1. ordered NaMgSb₀.₅P₀.₅ (P4/nmm, #129), 2/2 SL: DFT (PBEsol) computed band-gap energy 1.0 eV
2. aluminium monoselenide (P6₃/mmc, #194): HSE12s computed band-gap energy 0.0 eV
3. Sr3OSe2 (P-3m1), on the lattice of Sr3OS2: HSE06 hybrid DFT computed band-gap energy 2.8 eV
4. CdInAlTe₄ (I4̄, #82), lattice parameters set to ZnInAlTe₄ values: HSE06 hybrid DFT computed band-gap energy 1.9 eV
5. NaCd₂GaSe₄ (Pmn2₁, #31): DSH computed band-gap energy 2.7 eV
6. hexagonal diamond elemental tin (P6₃/mmc, #194), (0001) in-plane biaxial strain of -1.5%: PBEsol+SOC computed band-gap energy 0.0 eV; vs observed: unstrained Sn (α, Fd-3m): band gap = 0.0 eV (0 K)
7. ZrCr₂Mn (F4̄3m, #216): r2SCAN meta-GGA computed band-gap energy 0.0 eV
8. ordered Mo₀.₅W₁.₅Ta (Amm2, #38): TPSS computed band-gap energy 0.0 eV
9. CaAg₂La (Immm, #71): HSE06 hybrid DFT computed band-gap energy 0.0 eV
10. TaW (Cmmm, #65): MS-PBEl computed band-gap energy 0.0 eV
11. VMoIrAu (Pmmm, #47): r2SCAN+SOC computed band-gap energy 0.0 eV
12. Y₂In₂AlN₅ (R3̄m, #166), applied [0001]–[112̄0] shear of +1.5%: HISS computed band-gap energy 3.0 eV
13. stannite-type CZGeSe: HSE06 hybrid DFT computed band-gap energy 0.9 eV; vs observed: Cu2ZnGeSe4 (tetragonal): band gap = 1.63 eV
14. YRhCuSi2 (I-4m2): MS2 computed band-gap energy 0.0 eV
15. sulfurous anhydride (P2₁, #4), at p = 6 GPa: TM computed band-gap energy 1.9 eV
16. NbWRu₆Si₄ (I4/mmm, #139), uniaxial ε_[001] = +1%, ε⊥ = 0: HSE06 hybrid DFT computed band-gap energy 0.0 eV